Simulation summary

| Crystal | Symmetry | Method | Remark | Average high-frequency dielectric constant |
|---|---|---|---|---|
| MgNb2O6 | C2/m | N12 | doubtful: the cells may differ in a second way, such as a distortion that only some of them made, so their differences needn't come from the stated change | 4.283 |